DFT results

We ran DFT-PBEsol on an atomically thin sheet of Bi2GeTe4 (using the MnBi2Te4 cell parameters) and found that its mean distance to the nearest neighbour is 2.998 Å, its height between the outermost atoms is 11.03 Å and its mean distance from the Ge site to its 6 nearest neighbours is 2.962 Å.
When ordered W0.5Mo0.5N (P3m1) (sheared by +3% between the [1-100] and [11-20] axes) is calculated with DFT-r2SCAN, the mean distance to the nearest neighbour is 2.150 Å, the shortest distance from W to its first shell of neighbours is 2.115 Å and the longest distance from W to its first shell of neighbours is 2.264 Å.